Computed values

Compound, Space group, Functional, Remark, Formation energy from the elements [eV per atom]
Bi4SeTe5, #8, DFT (r2SCAN), doubtful: it includes the strain energy of another functional's geometry, -0.20
LiFeWO4, #95, PBE+U, -, -2.02
CsGaF4, I-4m2, DFT-PBEsol, -, -2.74
BeZnSe2, #160, DFT-PBEsol, -, -0.69
Nb2CSn MAX phase, -, PET-OMAD-S (machine-learned potential), -, -0.53
WTi3Si2V2, Pm, revTPSS, doubtful: it includes the strain energy of another functional's geometry, -0.22
Sr2HfSnO6, I4/m, DFT (r2SCAN), doubtful: it includes the strain energy of another functional's geometry, -3.15
InGa2AlSb4, Pm, PBE+D3, doubtful: it includes the strain energy of another functional's geometry, -0.14
AuAg7InSb, #6, DFT-PBEsol, -, 0.03
NaSr2OsS6, #225, SevenNet-l3i5 (machine-learned potential), -, -0.72
EuCu2GeSe4, #152, PBE+U, -, -0.91
Cr2MnPt3Ni2, #65, DFT (LDA), not the ground state; doubtful: it includes the strain energy of another functional's geometry, 0.00
ZrSi3O8, C222, DFT (LDA), doubtful: it includes the strain energy of another functional's geometry, -3.03
TiNb4N5, #71, DFT-PBEsol, -, -1.38
TaNbP2, #44, WC, -, -1.06
Sn3N4, #159, PET-OMat-S+D3(BJ) (machine-learned potential), -, 0.16
Nb2Mo2O11, #166, r²SCAN+D3(BJ)-ATM, doubtful: it includes the strain energy of another functional's geometry, -2.45
ZrTiN2I2, #25, PET-OMAD-S+D3(BJ) (machine-learned potential), -, -1.55
KNa4LiSb2, #166, DFT-PBEsol, -, -0.41
SnGe2SiO8, P3m1, DFT (r2SCAN), doubtful: it includes the strain energy of another functional's geometry, -1.89
AlGaP2, P-4m2, DFT (r2SCAN), -, -0.63
ScAlBN3, #156, DFT (LDA), -, -1.31
Zn4SSeTe2, #156, DFT (LDA), doubtful: it includes the strain energy of another functional's geometry, -0.52
Na2Mg2CTe, #25, DFT (LDA), doubtful: it includes the strain energy of another functional's geometry, 0.09
DyNiAs2, #129, DFT-PBE, -, -0.88
Pt4SiGe, #187, rVV10, doubtful: it includes the strain energy of another functional's geometry, -0.18
PbSi2C3, #156, DFT-PBE, -, 0.57
Ga6P3AsSb2, Pm, DFT-PBE, doubtful: it includes the strain energy of another functional's geometry, -0.26
Pt3Ni3GeSi5, Pm, DFT-PBEsol, -, -0.53
Pb2ZrSnO6, #38, DFT-PBE, -, -1.95
MgZn2O3, #10, SevenNet-0+D3(BJ) (machine-learned potential), -, -1.89
Ag4CuNiSn2, #115, DFT-PBEsol, -, -0.03